Calculated properties

bare (0001) face of ruthenium, reaction [C6H5N]H* + Rh(acac)3 → [C6H5N]Rh(acac)2* + Hacac (Rh(acac)3 = tris(acetylacetonato)rhodium) at a full inhibitor layer of aniline (bound by aniline → C6H6N* + ½ H2; 1.9 per nm²), 1.57 nm² cell / rev-vdW-DF2//r2SCAN+rVV10 (remark: not checked against measurements) / reaction energy to the adsorbed products, relative to the separated reactants 0.21 eV / reaction energy including product desorption, relative to the separated reactants 0.71 eV
non-crystalline HfO2 with 6.7 surface OH groups per square nanometer, reaction O-H* + Si3H8 → O-SiH(SiH3)2* + H2, 1.19 nm² cell / r2SCAN+rVV10 (remark: not checked against measurements; one patch of a glass that a learned potential made) / reaction energy to the adsorbed products, relative to the separated reactants -1.30 eV / reaction energy including product desorption, relative to the separated reactants -1.19 eV / product desorption energy 0.11 eV
pristine TiN(100), reaction Mo(cht)(CO)3 → Mo(cht)(CO)2* + CO* (and then CO leaves to the gas; Mo(cht)(CO)3 = tricarbonyl(cycloheptatriene)molybdenum) at a full inhibitor layer of ethanol (bound by EtOH → C2H5O* + ½ H2; 6.7 per nm²), less one molecule per cell,, 1.78 nm² cell / r2SCAN+rVV10 (remark: not checked against measurements) / reaction energy to the adsorbed products, relative to the separated reactants 0.59 eV / reaction energy including product desorption, relative to the separated reactants 1.34 eV
methylated amorphous SiO2 with 2.8 Si-CH3/nm² and 1.4 OH/nm² (model of SiOCH), reaction O-[C3H9Si]* + Ni(dmap)2 → O-Ni(dmap)* + [C3H9Si]dmap (Ni(dmap)2 = bis(1-dimethylamino-2-propoxo)nickel) at a full inhibitor layer of (dimethylamino)trimethylsilane (bound by SiMe3(NMe2) + H* → SiC3H9* + C2H7N; 0.7 per nm²), 1.45 nm² cell / rev-vdW-DF2//r2SCAN+rVV10 (remark: not checked against measurements; one patch of a glass that a learned potential made; the slab may have a lower form) / reaction energy to the adsorbed products, relative to the separated reactants 0.29 eV
H/Si(110) (1 H on each first-layer Si), reaction Si-H* + Si3H8 → Si-SiH2(SiH3)* + SiH4, 1.25 nm² cell / ωB97M-V//r2SCAN+rVV10 (remark: not checked against measurements) / reaction energy to the adsorbed products, relative to the separated reactants -0.55 eV / reaction energy including product desorption, relative to the separated reactants -0.33 eV / product desorption energy 0.21 eV
bare (110) face of tungsten, reaction WF6 → WF5* + F*, 1.13 nm² cell / r2SCAN+rVV10 (remark: not checked against measurements) / reaction energy to the adsorbed products, relative to the separated reactants -3.69 eV
4H-SiC(0001) slab with every top-layer silicon atom terminated by one hydrogen atom, reaction Si-H* + MoF6 → Si-MoF5* + HF, 0.98 nm² cell / HSE06-D3(BJ)//r2SCAN+rVV10 (remark: not checked against measurements; on the hexagonally stacked one of this polytype's two terraces) / reaction energy to the adsorbed products, relative to the separated reactants 0.95 eV / reaction energy including product desorption, relative to the separated reactants 1.15 eV / product desorption energy 0.21 eV
amorphous MoO3 with 4.1 × 10¹⁴ OH/cm² (model of Mo native oxide), reaction Ru(EtCp)2 → C14H17Ru* + H* (by C-H scission; Ru(EtCp)2 = bis(ethylcyclopentadienyl)ruthenium) at a full inhibitor layer of 3-hexyne (bound by hexyne + H* → C6H11*; 2.7 per nm²), 1.46 nm² cell / HSE06-D3(BJ)//r2SCAN+rVV10 (remark: not checked against measurements; one patch of a glass that a learned potential made) / reaction energy to the adsorbed products, relative to the separated reactants -0.30 eV